DFT results

non-crystalline In–Ga–Zn oxide with [In]:[Ga]:[Zn] = 2:3:1, O atom (bonded to 1 In, 1 Ga and 1 Zn at 1.94 to 2.15 Å), pristine, quenched model 5 by r²SCAN (remark: such values missed their lab check; a learned potential made the glass) → nuclear quadrupole coupling constant C_Q of ¹⁷O 4.06 MHz, quadrupole asymmetry parameter η 0.61
non-crystalline In–Ga–Zn oxide with [In]:[Ga]:[Zn] = 1:2:1, O atom (bonded to 3 Ga; 1.65 Å from the defect) at interstitial H (charge +1; as a hydroxyl; nearest metals Ga at 2.3 Å, In at 2.6 Å, Ga at 2.8 Å, Ga at 2.8 Å and Ga at 2.9 Å) by HSE06 on r²SCAN geometries (remark: such values missed their lab check; a learned potential made the glass) → nuclear quadrupole coupling constant C_Q of ¹⁷O 3.04 MHz
amorphous In-Zn oxide (In:Zn = 1:3), O atom (of a hydroxyl; neighbours Zn at 1.99 Å (which has 4 O), In at 2.35 Å (6 O), Zn at 2.42 Å (5 O); H at 0.968 Å; 0.97 Å from the defect) at interstitial H (charge -1; as a hydroxyl; nearest metals Zn at 2.4 Å, Zn at 2.7 Å, Zn at 2.7 Å, In at 2.8 Å and In at 2.9 Å) by r²SCAN (remark: such values missed their lab check; a learned potential made the glass; it may ionize in a larger cell; metals trap two of the electrons, and in HSE06 such forms are almost never as stable as charge +1; includes a lasting rearrangement of the glass) → nuclear quadrupole coupling constant C_Q of ¹⁷O -7.11 MHz, quadrupole asymmetry parameter η 0.43
a-InGaO (In:Ga = 1:2), O atom (bonded to 1 In and 3 Ga; 2.51 Å from the defect) at an O vacancy with one H 2.7 Å away (charge -1; as H on metal; the missing O was bonded to 1 In and 2 Ga; the metals nearest to the vacant site are Ga at 0.8 Å, In at 2.3 Å, Ga at 2.8 Å, Ga at 3.2 Å and Ga at 3.5 Å) by HSE06 on r²SCAN geometries (remark: such values missed their lab check; a learned potential made the glass; metals trap two of the electrons, and in HSE06 such forms are almost never as stable as charge +1) → nuclear quadrupole coupling constant C_Q of ¹⁷O 2.58 MHz
amorphous In-Zn oxide (In:Zn = 2:1), O atom (bonded to 4 In; 2.46 Å from the defect) at interstitial H (charge +1; as a hydroxyl; nearest metals In at 2.6 Å, Zn at 2.6 Å, In at 2.7 Å, In at 2.7 Å and In at 3.0 Å) by LAK on r²SCAN geometries (remark: such values missed their lab check; a learned potential made the glass; includes a lasting rearrangement of the glass) → nuclear quadrupole coupling constant C_Q of ¹⁷O -1.99 MHz
non-crystalline In–Ga–Zn oxide with [In]:[Ga]:[Zn] = 3:2:1, O atom (neighbours Ga at 1.91 Å (which has 5 O), In at 2.19 Å (6 O), In at 2.20 Å (5 O), In at 2.23 Å (5 O); 2.5 Å from the defect) at interstitial H (charge -1; as H on metal; nearest metals In at 1.8 Å, In at 2.2 Å, Zn at 2.8 Å, In at 3.2 Å and Ga at 3.4 Å) by r²SCAN (remark: such values missed their lab check; a learned potential made the glass; usually not the lowest form at this charge) → nuclear quadrupole coupling constant C_Q of ¹⁷O -1.62 MHz, quadrupole asymmetry parameter η 0.45
non-crystalline In–Ga–Zn oxide with [In]:[Ga]:[Zn] = 1:1:2, O atom (bonded to 2 In and 2 Zn; 3.06 Å from the defect) at interstitial H (charge -1; as H on metal; nearest metals Zn at 1.7 Å, Zn at 1.8 Å, Zn at 2.8 Å, Zn at 3.0 Å and In at 3.0 Å) by LAK on r²SCAN geometries (remark: such values missed their lab check; a learned potential made the glass; usually not the lowest form at this charge) → nuclear quadrupole coupling constant C_Q of ¹⁷O -2.07 MHz
a-InGaO (In:Ga = 2:1), O atom (bonded to 1 In and 3 Ga; to 1 In and 2 Ga without the defect; 3.24 Å from the defect) at an O vacancy holding one H (charge -1; as H on metal; the missing O was bonded to 2 In and 1 Ga; nearest metals Ga at 1.5 Å, In at 2.0 Å, In at 2.6 Å, In at 3.2 Å and Ga at 3.2 Å) by LAK on r²SCAN geometries (remark: such values missed their lab check; a learned potential made the glass; it may ionize in a larger cell; metals trap two of the electrons, and in HSE06 such forms are almost never as stable as charge +1) → nuclear quadrupole coupling constant C_Q of ¹⁷O 3.18 MHz
non-crystalline In–Ga–Zn oxide with [In]:[Ga]:[Zn] = 1:4:1, O atom (bonded to 2 Ga and 1 Zn; 3.61 Å from the defect) at interstitial H (charge -1; as H on metal; nearest metals Ga at 1.6 Å, Ga at 2.1 Å, In at 3.1 Å, Ga at 3.3 Å and Ga at 3.4 Å) by r²SCAN (remark: such values missed their lab check; a learned potential made the glass; usually not the lowest form at this charge; includes a lasting rearrangement of the glass) → nuclear quadrupole coupling constant C_Q of ¹⁷O 5.62 MHz, quadrupole asymmetry parameter η 0.32
amorphous InGaZnO4 generated with a cooling rate of 270 K/ps, O atom (bonded to 1 In and 2 Ga; 3.00 Å from the defect) at interstitial H (charge +1; as a hydroxyl; nearest metals Ga at 2.4 Å, Zn at 2.5 Å, Ga at 3.2 Å, Ga at 3.3 Å and In at 3.4 Å) by r²SCAN (remark: such values missed their lab check; a learned potential made the glass) → nuclear quadrupole coupling constant C_Q of ¹⁷O 5.59 MHz, quadrupole asymmetry parameter η 0.40
non-crystalline In–Ga–Zn oxide with [In]:[Ga]:[Zn] = 5:1:6, O atom (bonded to 1 In, 1 Ga and 2 Zn; 2.85 Å from the defect) at an O vacancy (charge 0; the missing O was bonded to 2 In and 2 Zn; nearest metals In at 1.6 Å, In at 1.9 Å, Zn at 2.3 Å, Zn at 2.7 Å and Zn at 2.9 Å) by r²SCAN (remark: such values missed their lab check; a learned potential made the glass) → nuclear quadrupole coupling constant C_Q of ¹⁷O -2.02 MHz, quadrupole asymmetry parameter η 0.74
non-crystalline In–Ga–Zn oxide with [In]:[Ga]:[Zn] = 1:1:4, O atom (bonded to 4 Zn; 2.99 Å from the defect) at interstitial H (charge -1; as a hydroxyl; nearest metals Zn at 2.3 Å, Zn at 2.5 Å, Zn at 2.5 Å, Zn at 2.6 Å and Zn at 2.9 Å) by r²SCAN (remark: such values missed their lab check; a learned potential made the glass; metals trap two of the electrons, and in HSE06 such forms are almost never as stable as charge +1; includes a lasting rearrangement of the glass) → nuclear quadrupole coupling constant C_Q of ¹⁷O -1.22 MHz, quadrupole asymmetry parameter η 0.29
non-crystalline In–Ga–Zn oxide with [In]:[Ga]:[Zn] = 1:3:6, O atom (bonded to 1 In and 2 Ga at 1.83 to 2.31 Å), pristine, quenched model 8 by r²SCAN (remark: such values missed their lab check; a learned potential made the glass) → nuclear quadrupole coupling constant C_Q of ¹⁷O 5.36 MHz, quadrupole asymmetry parameter η 0.24
amorphous Ga-Zn oxide (Ga:Zn = 1:2), O atom (bonded to 2 Ga and 2 Zn at 1.83 to 2.43 Å), defect-free, quenched sample 6 by r²SCAN (remark: such values missed their lab check; a learned potential made the glass) → nuclear quadrupole coupling constant C_Q of ¹⁷O 5.08 MHz, quadrupole asymmetry parameter η 0.31
non-crystalline In–Ga–Zn oxide with [In]:[Ga]:[Zn] = 4:1:1, O atom (bonded to 2 In and 1 Ga; 2.47 Å from the defect) at interstitial H (charge +1; as a hydroxyl; nearest metals In at 2.6 Å, In at 2.7 Å, In at 2.7 Å, In at 3.0 Å and In at 3.1 Å) by HSE06 on r²SCAN geometries (remark: such values missed their lab check; a learned potential made the glass) → nuclear quadrupole coupling constant C_Q of ¹⁷O 3.60 MHz
non-crystalline In–Ga–Zn oxide with [In]:[Ga]:[Zn] = 10:1:1, O atom (bonded to 4 In; 3.87 Å from the defect) at interstitial H (charge -1; as H on metal; nearest metals In at 1.7 Å, In at 2.0 Å, In at 3.1 Å, In at 3.5 Å and Ga at 3.7 Å) by LAK on r²SCAN geometries (remark: such values missed their lab check; a learned potential made the glass; usually not the lowest form at this charge) → nuclear quadrupole coupling constant C_Q of ¹⁷O 3.38 MHz
amorphous In-Zn oxide (In:Zn = 1:2), O atom (bonded to 2 In and 2 Zn; 3.58 Å from the defect) at interstitial H (charge -1; as H on metal; nearest metals Zn at 1.6 Å, In at 1.8 Å, Zn at 2.4 Å, Zn at 2.9 Å and Zn at 3.1 Å) by r²SCAN (remark: such values missed their lab check; a learned potential made the glass; usually not the lowest form at this charge) → nuclear quadrupole coupling constant C_Q of ¹⁷O -3.29 MHz, quadrupole asymmetry parameter η 0.68
a-GaZnO (Ga:Zn = 1:1), O atom (bonded to 2 Ga and 2 Zn; 3.02 Å from the defect) at an O vacancy holding two H (charge 0; as two H on metals; the missing O was bonded to 2 Ga and 1 Zn; nearest metals Ga at 1.8 Å, Ga at 1.9 Å, Zn at 2.4 Å, Zn at 2.6 Å and Ga at 3.4 Å) by HSE06 on r²SCAN geometries (remark: such values missed their lab check; a learned potential made the glass; includes a lasting rearrangement of the glass) → nuclear quadrupole coupling constant C_Q of ¹⁷O -1.91 MHz
amorphous Ga-Zn oxide (Ga:Zn = 5:1), O atom (bonded to 2 Ga and 2 Zn at 1.96 to 2.07 Å), defect-free, quenched sample 4 by HSE06 on r²SCAN geometries (remark: such values missed their lab check; a learned potential made the glass; the sign means little, as η is near 1) → nuclear quadrupole coupling constant C_Q of ¹⁷O -1.98 MHz
a-InGaO (In:Ga = 1:5), O atom (bonded to 1 In and 3 Ga; 3.59 Å from the defect) at an O vacancy (charge +2; the missing O was bonded to 2 In and 2 Ga; nearest metals Ga at 1.7 Å, Ga at 2.2 Å, In at 2.5 Å, In at 2.9 Å and Ga at 3.1 Å) by HSE06 on r²SCAN geometries (remark: such values missed their lab check; a learned potential made the glass; includes a lasting rearrangement of the glass) → nuclear quadrupole coupling constant C_Q of ¹⁷O 4.31 MHz
non-crystalline In–Ga–Zn oxide with [In]:[Ga]:[Zn] = 3:1:1, O atom (bonded to 3 In and 1 Ga; 3.43 Å from the defect) at an O vacancy (charge +2; the missing O was bonded to 2 In and 1 Ga; nearest metals Ga at 1.7 Å, In at 2.1 Å, In at 2.3 Å, In at 3.2 Å and Ga at 3.3 Å) by r²SCAN (remark: such values missed their lab check; a learned potential made the glass) → nuclear quadrupole coupling constant C_Q of ¹⁷O -2.84 MHz, quadrupole asymmetry parameter η 0.63
Ga2O3 with an amorphous structure, O atom (bonded to 3 Ga; 2.90 Å from the defect) at an O vacancy (charge 0; the missing O was bonded to 3 Ga; nearest metals Ga at 1.4 Å, Ga at 1.7 Å, Ga at 2.3 Å, Ga at 3.0 Å and Ga at 3.6 Å) by HSE06 on r²SCAN geometries (remark: such values missed their lab check; a learned potential made the glass) → nuclear quadrupole coupling constant C_Q of ¹⁷O 5.57 MHz
non-crystalline In–Ga–Zn oxide with [In]:[Ga]:[Zn] = 2:1:1, O atom (bonded to 1 In, 1 Ga and 1 Zn; 2.49 Å from the defect) at an O vacancy with one H 2.1 Å away (charge -1; as H on metal; the missing O was bonded to 2 In and 1 Ga; the metals nearest to the vacant site are Ga at 1.5 Å, In at 1.7 Å, In at 2.3 Å, Ga at 3.8 Å and In at 3.9 Å) by r²SCAN (remark: such values missed their lab check; a learned potential made the glass; metals trap two of the electrons, and in HSE06 such forms are almost never as stable as charge +1) → nuclear quadrupole coupling constant C_Q of ¹⁷O 5.94 MHz, quadrupole asymmetry parameter η 0.75
a-GaZnO (Ga:Zn = 2:1), O atom (bonded to 2 Ga and 1 Zn at 1.83 to 1.94 Å), pristine, quenched model 5 by HSE06 on r²SCAN geometries (remark: such values missed their lab check; a learned potential made the glass) → nuclear quadrupole coupling constant C_Q of ¹⁷O 5.36 MHz
a-InZnO (In:Zn = 1:5), O atom (bonded to 3 In and 1 Zn; 3.15 Å from the defect) at an O vacancy (charge +2; the missing O was bonded to 3 In and 1 Zn; nearest metals In at 2.3 Å, In at 2.4 Å, In at 2.7 Å, Zn at 2.8 Å and Zn at 3.2 Å) by r²SCAN (remark: such values missed their lab check; a learned potential made the glass) → nuclear quadrupole coupling constant C_Q of ¹⁷O -2.47 MHz, quadrupole asymmetry parameter η 0.77
a-InGaO (In:Ga = 1:1), O atom (bonded to 3 Ga; 2.48 Å from the defect) at an O vacancy holding two H (charge +2; as one H on metal and a hydroxyl; the missing O was bonded to 2 In and 2 Ga; nearest metals Ga at 2.0 Å, In at 2.3 Å, Ga at 2.3 Å, In at 3.0 Å and In at 3.3 Å) by HSE06 on r²SCAN geometries (remark: such values missed their lab check; a learned potential made the glass) → nuclear quadrupole coupling constant C_Q of ¹⁷O 6.13 MHz
a-InZnO (In:Zn = 5:1), O atom (bonded to 3 In at 2.09 to 2.13 Å) (the higher in coupling of 2 such), pristine, quenched model 6 by r²SCAN (remark: such values missed their lab check; a learned potential made the glass) → nuclear quadrupole coupling constant C_Q of ¹⁷O 5.57 MHz, quadrupole asymmetry parameter η 0.15
amorphous In-Ga-Zn oxide (In:Ga:Zn = 2:1:2), O atom (bonded to 2 In and 1 Ga; 2.90 Å from the defect) at interstitial H (charge +1; as a hydroxyl; nearest metals In at 2.6 Å, In at 2.7 Å, Ga at 2.7 Å, In at 2.8 Å and In at 3.0 Å) by LAK on r²SCAN geometries (remark: such values missed their lab check; a learned potential made the glass) → nuclear quadrupole coupling constant C_Q of ¹⁷O 4.27 MHz